Computed values

formula	space group	case	functional	remark	calculated Eg [eV]
monoclinic Fe5Ni(010) slab	C2/m, monoclinic	slab thickness = 10.9 Å	hybrid DFT (HSE06)	not the ground state	0.00
orthorhombic CuFrO	Cmcm, orthorhombic	-	hybrid DFT (HSE06)	-	2.08